DFT results

1. Sr$_{2}$SiS$_{4}$ in P2$_{1}$/m: r2SCAN mean Bader basin volume (Sr) 19.1 Å³, mean Bader basin volume (Si) 5.4 Å³, mean Bader basin volume (S) 32.2 Å³
2. HgHfS$_{2}$ in R3m: r²SCAN + SOC valence spin splitting 14 meV, conduction spin splitting 2 meV
3. CrFe$_{3}$ in Pm$\bar{3}$n: r2SCAN volume 12.2 Å³/atom
4. Mo3Ir in Pm-3n: r2SCAN mean Bader basin volume (Mo) 14.0 Å³, mean Bader basin volume (Ir) 19.2 Å³
5. NaAs4O6At in P6/mmm: r²SCAN+rVV10 distance to the next valence band 1.40 eV
6. Rb2SnSe2S in P-1: r²SCAN+rVV10 nearest neighbours (Sn–Se) 2.46 Å, nearest neighbours (Sn–S) 2.47 Å, nearest neighbours (Rb–Se) 3.36 Å
7. CaNi$_{4}$Zn in P$\bar{6}$m2: r2SCAN interband ε2 (0.5 eV) 80, interband ε2 (0.75 eV) 53, interband ε2 (1 eV) 40, interband ε2 (1.25 eV) 38, interband ε2 (1.5 eV) 31, interband ε2 (2 eV) 19
8. C$_{14}$H$_{28}$CoN$_{2}$O$_{12}$ in P$\bar{1}$: r²SCAN+U+rVV10 magnetisation 0.073 T
9. CsMnRhCl$_{6}$ in P312: r²SCAN+U+rVV10 electron density of states mass 14 m_e, effective density of conduction states at 300 K 1.3e+21 per cm³, distance to the next conduction band of its spin 0.01 eV, distance to the conduction bottom of the other spin 0.00 eV, hole mass 13 m_e, hole density of states mass 9.7 m_e
10. Ca$_{2}$InGe in Amm2: r2SCAN states at the Fermi level per eV per atom of its element (Ca 3d) 0.19, states at the Fermi level per eV per atom of its element (In 5s) 0.012, states at the Fermi level per eV per atom of its element (In 5p) 0.31, states at the Fermi level per eV per atom of its element (Ge 4s) 0.002, states at the Fermi level per eV per atom of its element (Ge 4p) 0.16
11. K$_{2}$LiInF$_{6}$ in Fm$\bar{3}$m: r2SCAN electrons per atom (filled shells, F 2p) 5.7, band centre from the valence band top (filled shells, F 2p) -0.93 eV
12. Ni7GeSb2 in I4/mmm: r2SCAN plasma frequency 3.46 eV, rms Fermi velocity 4.77 ×10⁵ m/s, resistivity times mean free path 21.0 ×10⁻¹⁶ Ω m², lowest plasma frequency 3.31 eV, highest plasma frequency 3.75 eV, resistivity times mean free path along best axis 18.2 ×10⁻¹⁶ Ω m²
13. Na$_{6}$BrCl$_{5}$ in C2/m: r2SCAN electron effective mass 0.40 m_e
14. Ni$_{15}$RhZn$_{4}$ in P4/mmm: r2SCAN volume 11.1 Å³/atom
15. K$_{2}$CdZrSe$_{4}$ in P2/m: r²SCAN+rVV10 electron effective mass 0.61 m_e
16. TiNiPd$_{2}$Pt$_{2}$ in Pmc2$_{1}$: r2SCAN field gradient Vzz (Ti) -1.78 ×10²¹ V/m², field gradient's asymmetry (Ti) 0.32, quadrupole coupling size (Ti) 10.7 MHz, highest NQR line (Ti) 2.26 MHz, field gradient Vzz (Ni) -2.31 ×10²¹ V/m², field gradient's asymmetry (Ni) 0.75